Computed values

r²SCAN predicts that Sr2OsH6 (Fm-3m) has a K/G of 1.58, a longitudinal wave velocity of 4.23 km/s, a v_t of 2.48 km/s, an average sound speed v_avg of 2.75 km/s, a T_D of 355 K and a minimum lattice thermal conductivity of 0.96 W/mK.
r²SCAN gives Ho3Ir (Pnma) (remark: metallic, and in good metals electrons carry most of the heat) a K/G of 2.89, a longitudinal wave velocity of 2.99 km/s, a v_t of 1.46 km/s, an average sound speed v_avg of 1.64 km/s, a T_D of 164 K and a minimum lattice thermal conductivity of 0.37 W/mK.